Calculated properties

With r²SCAN, we obtain for dicalcium cuprate (space group Immm, orthorhombic) a magnetic transition temperature (MFA) of 490 K, a T_CW of -376 K, a width of the magnon spectrum of 486 meV and a spin-wave velocity v_sw (maximum) of 280 km/s.